With CCSD(T)//PBE0-D3(BJ), we obtain for the gas-phase reaction GaF3(py) → GaF3 + pyridine (py: pyridine) a ΔH_diss(298 K) of the bond of 171.5 kJ/mol.
With ωB97M(2)//PBE0-D3(BJ), we obtain for the gas-phase reaction WI3 → WI2 + I a ΔH_diss(298 K) of the bond of 299.6 kJ/mol.
With ωB97M(2)//PBE0-D3(BJ), we obtain for the gas-phase reaction Ru(acac)2 → Ru(acac) + acac (acac: acetylacetonato) (remark: not checked against measurements; a ground state's spin is unsure) a ΔH_diss(298 K) of the bond of 445.8 kJ/mol.
With r2SCAN-D4//PBE0-D3(BJ), we obtain for the gas-phase reaction Si(NMe2)3(dmp) → Si(NMe2)3 + dmp (dmp: 3-dimethylaminopropyl) (remark: not checked against measurements) a ΔH_diss(298 K) of the bond of 335.7 kJ/mol.